{"compound": "FePdS2 (iron palladium sulfide)", "space_group": "P-6m2", "system": "P = 8 GPa", "method": "DFT (LDA)", "near-Fermi-level density of states (DOS, window half-width ≈ 0.2 eV) [states/eV per atom]": 0.808}
{"compound": "AuIn4P2", "space_group": "C2/m", "system": "on the lattice of AuSn4P2", "method": "SG4", "near-Fermi-level density of states (DOS, window half-width ≈ 0.2 eV) [states/eV per atom]": 0.399}
{"compound": "SrMg2Pt intermetallic", "space_group": "Cmcm", "method": "DFT (PBEsol)", "near-Fermi-level density of states (DOS, window half-width ≈ 0.2 eV) [states/eV per atom]": 0.541, "VRH shear modulus G [GPa]": 24.05, "E_VRH [GPa]": 61.20, "Poisson's ratio νH in the Hill approximation": 0.272, "polycrystalline longitudinal sound velocity [km/s]": 3.675, "polycrystalline shear wave velocity [km/s]": 2.056}
{"compound": "Pd5NiGe4 (palladium nickel germanide)", "space_group": "Pm", "system": "+1.5% uniaxial deformation along [100]", "method": "DFT (LDA)", "near-Fermi-level density of states (DOS, window half-width ≈ 0.2 eV) [states/eV per atom]": 0.212}
{"compound": "B4P2NSb", "space_group": "P3m1", "method": "hybrid DFT (HSE06)", "near-Fermi-level density of states (DOS, window half-width ≈ 0.2 eV) [states/eV per atom]": 0.103}
{"compound": "NiSn intermetallic", "space_group": "C2/m", "method": "SG4", "near-Fermi-level density of states (DOS, window half-width ≈ 0.2 eV) [states/eV per atom]": 0.348}
{"compound": "CrFe2AuN (chromium iron gold nitride)", "space_group": "P4/mmm", "method": "PBEsol+SOC", "near-Fermi-level density of states (DOS, window half-width ≈ 0.2 eV) [states/eV per atom]": 1.015, "largest atomic spin magnetic moment [μ_B]": 2.226, "maximum absolute local orbital moment [μ_B]": 0.057}
{"compound": "Fe8Al intermetallic", "space_group": "I4/mmm", "method": "r2SCAN-L", "near-Fermi-level density of states (DOS, window half-width ≈ 0.2 eV) [states/eV per atom]": 0.893, "spin polarisation in the vicinity of the Fermi level [%]": -0.52, "largest atomic spin magnetic moment [μ_B]": 2.252}
{"compound": "PtCu5In4", "space_group": "P3m1", "method": "hybrid DFT (HSE06)", "remark": "doubtful", "near-Fermi-level density of states (DOS, window half-width ≈ 0.2 eV) [states/eV per atom]": 0.316}
{"compound": "MnFePtNi intermetallic", "space_group": "P4mm", "system": "P = 3 GPa", "method": "rSCAN", "remark": "not the ground state", "near-Fermi-level density of states (DOS, window half-width ≈ 0.2 eV) [states/eV per atom]": 0.767, "average Fermi velocity [10⁵ m/s]": 3.017, "spin polarisation in the vicinity of the Fermi level [%]": -64.68, "largest atomic spin magnetic moment [μ_B]": 3.819}
{"compound": "ZnPbTi4N2 (zinc lead titanium nitride)", "space_group": "P-6m2", "method": "DFT (r2SCAN)", "near-Fermi-level density of states (DOS, window half-width ≈ 0.2 eV) [states/eV per atom]": 0.578}
{"compound": "CdI2-type ZrTe2", "system": "-0.8% uniaxial deformation along [1-100]", "method": "DFT (LDA)", "near-Fermi-level density of states (DOS, window half-width ≈ 0.2 eV) [states/eV per atom]": 0.331, "average Fermi velocity [10⁵ m/s]": 4.489}
{"compound": "Sb4As2TeS3", "space_group": "Cm", "system": "-1.6% uniaxial deformation along [010]", "method": "rev-vdW-DF2", "near-Fermi-level density of states (DOS, window half-width ≈ 0.2 eV) [states/eV per atom]": 0.033, "energy relative to the unstrained structure [meV per atom]": 1.300, "uniaxial stress (tension positive) [GPa]": -0.992}
{"compound": "NbCr3Al2C2", "space_group": "P3m1", "system": "-3% biaxial strain in the (0001) plane, other dimensions held", "method": "PBEsol+SOC", "remark": "doubtful: the average over energy may be far from the value at the Fermi level itself, and can even change the other way", "near-Fermi-level density of states (DOS, window half-width ≈ 0.2 eV) [states/eV per atom]": 0.654}
{"compound": "A7 P", "space_group": "R-3m", "system": "-1% biaxial strain in the (0001) plane", "method": "r2SCAN+rVV10", "near-Fermi-level density of states (DOS, window half-width ≈ 0.2 eV) [states/eV per atom]": 0.157, "average Fermi velocity [10⁵ m/s]": 6.707, "energy relative to the unstrained structure [meV per atom]": 2.452, "mean biaxial stress (tension positive) [GPa]": -2.288}
{"compound": "Zr4Mo3 intermetallic", "space_group": "I4/mmm", "method": "WC", "near-Fermi-level density of states (DOS, window half-width ≈ 0.2 eV) [states/eV per atom]": 1.362}
{"compound": "Sr2YRuO6 (strontium yttrium ruthenium oxide)", "space_group": "P4/mmm", "method": "MVS", "remark": "doubtful", "near-Fermi-level density of states (DOS, window half-width ≈ 0.2 eV) [states/eV per atom]": 0.206, "spin polarisation in the vicinity of the Fermi level [%]": 8.29}
{"compound": "Ru2Ni intermetallic", "space_group": "Cmcm", "method": "DFT (LDA)", "near-Fermi-level density of states (DOS, window half-width ≈ 0.2 eV) [states/eV per atom]": 1.109}
{"compound": "Sc4BP2", "space_group": "I4/mmm", "method": "DFT (PBEsol)", "near-Fermi-level density of states (DOS, window half-width ≈ 0.2 eV) [states/eV per atom]": 0.605}
{"compound": "V6O (vanadium oxide)", "space_group": "P-31m", "system": "cell parameters taken from Fe6O", "method": "hybrid DFT (HSE06)", "near-Fermi-level density of states (DOS, window half-width ≈ 0.2 eV) [states/eV per atom]": 0.941}
{"compound": "HgSnZn2Te4 (mercury tin zinc telluride)", "space_group": "C2/m", "method": "BLYP", "near-Fermi-level density of states (DOS, window half-width ≈ 0.2 eV) [states/eV per atom]": 0.210}
{"compound": "Nb5Pb intermetallic", "space_group": "Cmmm", "method": "DFT (LDA)", "near-Fermi-level density of states (DOS, window half-width ≈ 0.2 eV) [states/eV per atom]": 0.873}
{"compound": "Sr3RuO6 (strontium ruthenium oxide)", "space_group": "C2/m", "system": "ε = -1.5% along [100], all other strain components zero", "method": "DFT (r2SCAN)", "near-Fermi-level density of states (DOS, window half-width ≈ 0.2 eV) [states/eV per atom]": 0.429, "spin polarisation in the vicinity of the Fermi level [%]": 100, "largest atomic spin magnetic moment [μ_B]": 1.437, "energy relative to the unstrained structure [meV per atom]": 2.224, "uniaxial stress (tension positive) [GPa]": -3.016}
{"compound": "ScMnC2 (scandium manganese carbide)", "space_group": "P4/nmm", "method": "DFT (r2SCAN)", "near-Fermi-level density of states (DOS, window half-width ≈ 0.2 eV) [states/eV per atom]": 0.327, "spin polarisation in the vicinity of the Fermi level [%]": -39.98, "largest atomic spin magnetic moment [μ_B]": 2.135}
{"compound": "rock-salt GaTe", "space_group": "Fm-3m", "system": "at 6 GPa", "method": "DFT (PBEsol)", "near-Fermi-level density of states (DOS, window half-width ≈ 0.2 eV) [states/eV per atom]": 0.346, "average Fermi velocity [10⁵ m/s]": 12.93}
{"compound": "DyAgCu4", "space_group": "F-43m", "method": "HISS", "remark": "doubtful: the run may have ended in a false, metastable or unconverged electronic or spin state", "near-Fermi-level density of states (DOS, window half-width ≈ 0.2 eV) [states/eV per atom]": 0.516, "spin polarisation in the vicinity of the Fermi level [%]": -2.47, "largest atomic spin magnetic moment [μ_B]": 4.364}
{"compound": "Ag3Cd intermetallic", "space_group": "Pm-3m", "method": "HSE03", "near-Fermi-level density of states (DOS, window half-width ≈ 0.2 eV) [states/eV per atom]": 0.233, "average Fermi velocity [10⁵ m/s]": 15.46}
{"compound": "Ta2NbW2V4", "space_group": "C2/m", "system": "on the lattice of Ta2NbW2Mo4", "method": "DFT (r2SCAN)", "near-Fermi-level density of states (DOS, window half-width ≈ 0.2 eV) [states/eV per atom]": 1.326}
{"compound": "TaNbCo3Al3 intermetallic", "space_group": "P4mm", "method": "MS-B86bl", "near-Fermi-level density of states (DOS, window half-width ≈ 0.2 eV) [states/eV per atom]": 0.899}
{"compound": "AgCu2Al intermetallic", "space_group": "Pm", "system": "+2.4% uniaxial deformation along [010]", "method": "DFT (r2SCAN)", "near-Fermi-level density of states (DOS, window half-width ≈ 0.2 eV) [states/eV per atom]": 0.261, "uniaxial stress (tension positive) [GPa]": 0.977}
{"compound": "Hf2NbAl", "space_group": "Cmcm", "system": "-1% uniaxial strain along [001]", "method": "DFT (PBEsol)", "near-Fermi-level density of states (DOS, window half-width ≈ 0.2 eV) [states/eV per atom]": 0.800, "energy relative to the unstrained structure [meV per atom]": 0.922, "uniaxial stress (tension positive) [GPa]": -1.581}
{"compound": "HfVNi4Si4 (hafnium vanadium nickel silicide)", "space_group": "Cmmm", "system": "cell parameters taken from HfZrNi4Si4", "method": "DFT (PBEsol)", "near-Fermi-level density of states (DOS, window half-width ≈ 0.2 eV) [states/eV per atom]": 0.647, "spin polarisation in the vicinity of the Fermi level [%]": -3.17, "largest atomic spin magnetic moment [μ_B]": 1.111}